Computed values

purple plague (AuAl2) (space group #225), free-standing (100) slab, 1.7 nm thick,, 11 atomic layers thick, Al-terminated top and bottom, current in the [011] direction at 300 K
functional: RPBE on rescaled r²SCAN geometries
remark: not checked against measurements
ballistic conductance per width: 16.2 G₀/nm
ballistic conductance per cross-sectional area: 0.728 ×10¹⁵ S/m²
ratio to the bulk's ballistic conductance per area: 1.04
ratio to the bulk's conductivity (at the same constant relaxation time): 0.836

CuAl2 (space group I4/mcm), free-standing 0.8 nm thick (100) film, 8 atomic layers, both faces Al-terminated and cut 1.09 Å above the next Al layer, with 3.5 O atoms/nm² adsorbed in an ordered layer on the top face, 300 K, current along [010]
functional: r²SCAN
remark: not checked against measurements; partly reconstructed from the ideal cut
ballistic conductance per width: 5.69 G₀/nm
ballistic conductance per cross-sectional area: 0.551 ×10¹⁵ S/m²
ratio to the bulk's ballistic conductance per area: 0.594
ratio to the bulk's conductivity (at the same constant relaxation time): 0.478
ratio to the clean film's ballistic conductance (along the same crystal direction): 0.730